[collision-limit rate theory on ωB97M-V//ωB97X-D3(BJ)] protonolysis reaction Hf(NH₂)F₃(g) + NH₃(g) → Hf(NH₂)₂F₂(g) + HF(g) (remark: this method missed its lab check on rates; no saddle was found, and the real rate may be far lower): upper bound on log10(reaction probability per collision) at 100 °C (high-pressure limit) = -15.8, upper bound on log10(reaction probability per collision) at 200 °C (high-pressure limit) = -12.5, upper bound on log10(reaction probability per collision) at 300 °C (high-pressure limit) = -10.3, upper bound on log10(reaction probability per collision) at 400 °C (high-pressure limit) = -8.8
[binary-encounter-Bethe (BEB) theory on G0W0 levels//ωB97X-D3(BJ)] gaseous MoOFCl, name: chlorofluorooxomolybdenum (remark: not checked against measurements): 10 eV total electron ionisation (EI) cross-section = 0.0112 Å², 12 eV total electron ionisation (EI) cross-section = 0.203 Å², 15 eV total electron ionisation (EI) cross-section = 1.12 Å², 20 eV total electron ionisation (EI) cross-section = 3.41 Å², 30 eV total electron ionisation (EI) cross-section = 6.62 Å², 50 eV total electron ionisation (EI) cross-section = 9.45 Å²
[DD-r²SCAN] alpha-Ge, Ag substitutional, lowest-energy structure taken separately for each charge (remark: the spin is unsure): (0/1−) defect level above the top of the valence band = 0.29 eV, pressure derivative of the (0/-1) level position above the valence-band maximum = -4 meV/GPa, ∂(E_CBM − ε(0/-1))/∂P = 53 meV/GPa; vs measured: Ge (Fd-3m): defect level above the valence band = 0.58 eV (for Ag, 300 K, acceptor)
[transition-state theory on r²SCAN+rVV10 with PBEsol's prefactor] a single Fe adatom at an A step (with a square microfacet) of Pd(111) (remark: this method missed its lab check on barriers; the adatom is metastable, as it's lower once it enters or rearranges the surface; the slab's magnetism may be an artefact): ledge-diffusion hop rate per path along the step bottom at 25 °C = 680 s⁻¹, ledge-diffusion hop rate per path along the step bottom at 100 °C = 66000 s⁻¹, ledge-diffusion hop rate per path along the step bottom at 250 °C = 1.2e+07 s⁻¹, ledge-diffusion hop rate per path along the step bottom at 400 °C = 2.2e+08 s⁻¹
[RPBE on r²SCAN geometries] Ta (Im-3m), Sb migration by the vacancy mechanism, on Ta's site, paired with a vacancy of Ta (remark: the same calculation in r2SCAN missed its lab check on differences between solutes): diffusion activation energy at the equilibrium vacancy concentration = 3.43 eV, activation energy of diffusion at a fixed vacancy concentration = 0.48 eV
[DD-PBE0 on HSE06 geometries] ordered Hf₀.₅Zr₀.₅O₂ (Pc), Ta incorporated on the Hf sublattice next to Al incorporated on the Hf sublattice, polar orthorhombic phase, Hf and Zr in alternate (001) planes, charge +1, spin 1/2, about C1 symmetry, nucleus: Hf with 7 O at 2.05 to 2.27 Å, 3.72 Å from the atom with the most spin: Voronoi spin population of the atom = -0.001 electrons
[r²SCAN] amorphous ternary oxide containing indium and zinc in a mole ratio of 2 to 1, O atom (bonded to 3 In and 1 Zn; 3.32 Å from the defect) at interstitial H (charge +1; as a hydroxyl; nearest metals In at 2.6 Å, In at 2.6 Å, In at 2.6 Å, In at 2.7 Å and Zn at 2.8 Å) (remark: such values missed their lab check; a learned potential made the glass; includes a lasting rearrangement of the glass): ¹⁷O quadrupole coupling C_Q (eQV_zz/h) = -2.25 MHz, η_Q = 0.68
[HSE06] wurtzite GaN (P6₃mc), Si incorporated on the Ga sublattice next to Li incorporated on the Ga sublattice, charge 0, spin 1/2, about Cs symmetry, nucleus: N with 3 Ga at 1.94 Å, with the most spin: smallest-magnitude principal value of the ¹⁴N hyperfine tensor = -7.20 MHz, ¹⁴N principal hyperfine coupling constant (middle by magnitude) = -7.20 MHz, largest-magnitude principal value of the ¹⁴N hyperfine tensor = 103 MHz, core-polarization contribution to the ¹⁴N isotropic hyperfine coupling constant = -37.1 MHz
[r²SCAN] amorphous ternary oxide containing gallium and zinc in a mole ratio of 2 to 1, Ga atom (bonded to 5 O; 2.59 Å from the defect) at interstitial H (charge -1; as a hydroxyl; nearest metals Ga at 2.4 Å, Ga at 2.6 Å, Ga at 2.9 Å, Zn at 3.0 Å and Ga at 3.1 Å) (remark: such values missed their lab check; a learned potential made the glass; metals trap two of the electrons): ⁷¹Ga QCC (C_Q) = -10.0 MHz, η_Q = 0.87
[ωB97X-D3(BJ)] gaseous PMe2(OiPr)⁺, doublet, cation of: isopropoxydimethylphosphine: P Hirshfeld charge = 0.49 e, Hirshfeld partial charge on each Me ligand = 0.17 e, Hirshfeld charge of the isopropoxy group = 0.17 e, P Hirshfeld spin population = 0.63, Hirshfeld spin density on each methyl ligand = 0.09, Hirshfeld spin population on the isopropoxide ligand = 0.18
[PBEsol on HSE06 geometries] 4H-SiC (P63mc), Be on Si's site next to Ge on Si's site, 4H polytype, charge -1, spin 1/2, on the hexagonal site of Si and the hexagonal site of Si, about C1 symmetry: total beryllium spin population = 0.05 electrons, total carbon spin population = 0.88 electrons, total germanium spin population = 0.01 electrons, total silicon spin population = 0.06 electrons
[r²SCAN] cubic OsAl (Pm3̄m), vacancy-assisted Ta migration, Ta on an Os site next to an Os vacancy, the lowest-energy complex having Ta shifted to Al's site, μ limits set by elemental references or spontaneous vacancies, other phases excluded (remark: this method missed its lab check; an upper bound; diffusion in real samples may be far faster): E_a for diffusion, equilibrium c_v, Os-rich = 4.02 eV, E_a for diffusion, equilibrium c_v, Al-rich = 3.14 eV
[r²SCAN] hexagonal Ti₂AlN (P6₃/mmc), O at an interstitial site, O incorporated from H₂O with loss of H₂, at its preferred site coordinated to 3 Al and 2 Ti (remark: not checked against measurements): dissolution energy neglecting zero-point vibrations = -1.29 eV, heat of solution with zero-point correction = -1.52 eV
[ωB97X-D3(BJ)] pre-reactive complex for the protonolysis reaction Nb(OH)₂F₃ + H₂O → Nb(OH)₃F₂ + HF in the gas phase, multiplicity: singlet: d(H–F) for the bond formed by the reaction = 2.46 Å, H–F Mayer BO (bond made in the reaction) = 0.00
[ωB97X-D3(BJ)] exchange reaction Ta(C₂H₅)(CH₃)₃Cl(g) + Zn(C₂H₅)₂(g) → Ta(C₂H₅)₂(CH₃)₃(g) + Zn(C₂H₅)Cl(g): entropy of activation at 298 K with respect to the free reactants (singlet channel, 1 bar standard state) = -258.8 J/(mol K), ZPE correction to the singlet barrier height measured from the isolated reactants = 12.3 kJ mol⁻¹
[LC-ωPBE-D3(BJ)/SMD//B3LYP-D4] Sc–N bond cleavage in Sc(OH)F(H₂O)-NHSc(OH)₂(H₂O) (a cluster model of ScN) by H₃PO₄ in aqueous solution, 3 extra explicit H2O, [etchant] = 1 M, incoming ligand coordinates to the metal first (remark: this method missed its lab check; includes the metal's uptake of water; the metal may hold too few waters; forms with a further bridge, which can be much lower, were left out): G(reactant complex) − G(separated reactants) at 25 °C = -119.8 kJ mol⁻¹, activation free energy from the separated reactants to the first transition state (Sc–O bond formation) at 25 °C = -103.8 kJ mol⁻¹, intermediate free energy referenced to the free reactants (bond not yet broken, entering group other than water bonded to the metal, 25 °C) = -153.9 kJ mol⁻¹, G_rel of transition state 2 (H transfer and Sc–N bond rupture, 25 °C, zero at the isolated reactants) = -102.6 kJ mol⁻¹, Gibbs energy ΔG of the post-reactive complex relative to the reactants at infinite separation (25 °C) = -218.9 kJ mol⁻¹